Calculated properties

| crystal | case | theory | remark | energy referenced to the wurtzite film [meV per formula unit] |
|---|---|---|---|---|
| planar-constrained hexagonal h-AlN with 8.33% of the cations replaced by Ca and 8.33% by Ti | on a wurtzite-phase (0001) template at -2% epitaxial strain, single quasirandom Al40Ca4Ti4N48 supercell | HSE06 on r2SCAN+rVV10 geometries | not checked against measurements | 520.3 |